Calculated properties

Within r2SCAN, Al3C (R-3m) is found to have a ρλ along the worst axis of 14.5 ×10⁻¹⁶ Ω m².
tetragonal PdSc2La (P4/mmm, #123) was studied in r2SCAN, where its ρλ along the worst axis equals 56.3 ×10⁻¹⁶ Ω m².
tetragonal BaK8Te6 (I-42m, #121) was studied in r2SCAN+rVV10, where its ρλ along the worst axis equals 263 ×10⁻¹⁶ Ω m².
Within r2SCAN, SrCu5Ge2 (Immm) is found to have a ρλ along the worst axis of 15.2 ×10⁻¹⁶ Ω m².
monoclinic GaZn2Y2 (C2/m, #12) was studied in r2SCAN, where its ρλ along the worst axis equals 30.0 ×10⁻¹⁶ Ω m².
orthorhombic Zn4Sr3 (Immm, #71) was studied in r2SCAN, where its ρλ along the worst axis equals 20.5 ×10⁻¹⁶ Ω m².
monoclinic Mg2BaSi2 (P21/m, #11) was studied in r2SCAN, where its ρλ along the worst axis equals 569 ×10⁻¹⁶ Ω m².
orthorhombic Zn9Pt2Ba3 (Immm, #71) was studied in r2SCAN, where its ρλ along the worst axis equals 29.0 ×10⁻¹⁶ Ω m².
hexagonal InAuCe (P-62m, #189) was studied in r2SCAN, where its ρλ along the worst axis equals 46.9 ×10⁻¹⁶ Ω m² and its degree of transport spin polarisation equals -13 %.
orthorhombic Ga3PdEu (Cmcm, #63) was studied in r2SCAN, where its ρλ along the worst axis equals 24.8 ×10⁻¹⁶ Ω m².
monoclinic NiCuI4 (C2, #5) was studied in r2SCAN+U+rVV10, where its ρλ along the worst axis equals 38.3 ×10⁻¹⁶ Ω m² and its degree of transport spin polarisation equals 68 %.
Within r2SCAN, orthorhombic RhLuGe (Pnma, #62) is found to have a ρλ along the worst axis of 32.2 ×10⁻¹⁶ Ω m².